DFT results

Crystal	Case	Method	Remark	ZPE-uncorrected reaction energy (electronic energies only) [eV]	Gibbs reaction energy at 200 °C, all gases at 1 bar each [eV]	Gibbs reaction energy at 300 °C, all gases at 1 bar each [eV]	Gibbs reaction energy at 400 °C, all gases at 1 bar each [eV]
reaction Ni(tmeda)Cl2(g) + 1/2 N2H4(g) → Ni(s) + tmeda(g) + 1/2 N2(g) + 2 HCl(g)	tmeda: tetramethylethylenediamine	optB88-vdW//rev-vdW-DF2	this method missed its lab check, putting depositions too far uphill	0.67	-1.16	-1.47	-1.78